Calculated properties

We ran r2SCAN+rVV10 on molybdenum telluride (Mo3Te4) (R-3, rhombohedral) and found that its bulk modulus K is 43 GPa.

When beta-BaB4O7 is calculated with r2SCAN meta-GGA, the bulk modulus K is 174 GPa.

When Sr5Hg2 intermetallic (C2/c, monoclinic) is calculated with GGA-PBEsol, the bulk modulus K is 19 GPa.

When MgTc (P4/nmm) is calculated with r2SCAN+rVV10, the bulk modulus K is 103 GPa.